Computed values

crystal	functional	remark	n-type Schottky barrier [eV]	p-type Schottky barrier [eV]
zirconium monogermanide on 3C-SiC(100)	r2SCAN with HSE06 band edges	this method failed its lab check	0.23	2.00
tetragonal tellurium dioxide (100) contacted by ζ-Fe2N-type ditungsten carbide (010)	r2SCAN+rVV10 with HSE06 band edges	this method failed a lab check: a barrier's change between two metals on one substrate	1.97	2.16
1L molybdenum disulfide/copper(111) interface	r2SCAN+rVV10 with HSE06 band edges	this method failed a lab check: a barrier's change between two contacts, against spectra	0.493	1.585
LaRh₂ on InGaP₂(001)	r2SCAN with HSE06 band edges	this method failed its lab check	0.72	1.01